| Crystal | Symmetry | Method | Volume [Å³ per atom] |
|---|---|---|---|
| Ca3O4Zn | #221 | MACE-MPA-0 (machine-learned potential) | 13.2 |